Simulation summary

ordered Cd₀.₂Zn₀.₈Se₀.₂Te₀.₈ (Cm), Sb substitutional on Cd (SbCd), substitution level 1/5 by MACE-MPA-0 (machine-learned potential) → substitution energy E_sub 2.04 eV
Nb5Si3 (P63/mcm), Co substituting for Si, 1 in 12 by DFT (PBEsol) → substitution energy E_sub 1.59 eV
L12 Pt₃Sn, Y substitutional on Sn (YSn), substitution level 1/8 by DFT (PBEsol) → substitution energy E_sub -2.28 eV
In2Ga5P4As3 (Cm), Sn substituting for Ga (site 2 of 5), 1 in 10 by DFT (r2SCAN) (remark: doubtful) → substitution energy E_sub 1.75 eV